Formula; Space group; Theory; Computed energy band gap [eV]; experimental value
Al3CoSc3Ge2; P-62m, #189; r2SCAN; 0.00; -
Cu3RuSr2Ge4; P-4m2, #115; r2SCAN; 0.00; -
ordered K0.5Na0.5CoBr4; P1, #1; HSE06; 2.09; -
PaTlNa2Te4; P2/m, #10; HSE06; 0.94; -
hexagonal ZrO; -; HSE06; 0.00; -
TlBaMnCl5; C2/c; HSE06; 5.37; -
C12H25NO5; P1; HSE06; 6.51; -
hexagonal Gd2O3; -; HSE06; 5.57; Gd2O3 (Ia-3): band gap 5.2 eV
GaBaLiSb2; I-4m2, #119; r2SCAN+rVV10; 0.16; -
In2CdBr4; Pbam, #55; HSE06; 2.51; -
C7H13N3O3; P21, #4; HSE06; 5.21; -
TiK2I2Cl4; I4/mmm, #139; r2SCAN+rVV10; 1.65; -